{"formula": "a-InGaZnO4 cooled at a rate of 270 × 10¹² K/s", "case": "Zn atom (bonded to 4 O; 3.71 Å from the defect) at an O vacancy (charge 0; the missing O was bonded to 1 In and 2 Ga; nearest metals Ga at 1.7 Å, In at 2.0 Å, Ga at 2.1 Å, Ga at 3.0 Å and Zn at 3.3 Å)", "xc": "HSE06 on r2SCAN geometries", "remark": "such values missed their lab check; a learned potential made the glass", "zinc-67 quadrupolar coupling C_Q [MHz]": -18.7}